When tetragonal Cs₄Pb₄Sn₅ (I4mm, no. 107) is calculated with PBE, the mass density is 5.13 g/cm^3, the E_compound − E_competing phases is 1 meV/atom and the cohesive energy of the solid is 2.57 eV/atom. When cubic LiCoIn₂ (Fm3̄m, no. 225) is calculated with r2SCAN, the average volume per atom is 16.2 Å³/atom. When tetragonal BaSrCo₂O₆ (P4/mmm, no. 123) is calculated with r2SCAN, the largest local moment is 2.29 μ_B, the saturation magnetization is 0.62 T, the modulus of the electron spin polarization P(EF) is 60 % and the energetic preference for ferromagnetism over the lowest-lying alternative ordering is 13 meV per magnetic atom. We ran r²SCAN+U on NiRhF8 (P-1) and found that its mass density is 4.26 g/cm^3 and its E_compound − E_competing phases is 94 meV/atom.